Simulation summary

crystal & symmetry & system & method & remark & result \\
\hline
B1 lead sulfide & - & C interstitial (C_i) & r2SCAN+rVV10 & this charge state isn't settled & Q_Bader(C), q = 0 -0.83 e \\
Al7BN8 & Cm & C-for-Al substitution (C_Al), ordered-alloy cell, site 4b, N coordination number 4, mean interatomic distance to these N atoms 1.90 Å & DFT (r2SCAN) & - & Q_Bader(C), q = -3 -0.58 e \\
C substituting for O in a stack of a-HfO2 and a-SiO2 between TiN(001) electrodes, with 1.7 extra O per nm² & - & in the electrode's outer plane at interface 2 (with the amorphous SiO2), at a site bonded to 1 Si + 1 Ti, 8.6×10¹³ per cm² & DFT (PBEsol) & one site in one model; the defect moves or rebonds away from this site & Bader charge on C -0.87 e \\